Calculated properties

Hf₂ZrCN (112̄0) surface (R3m), 6.5 Å film / DFT-PBEsol / calculated energy band gap: 0.00 eV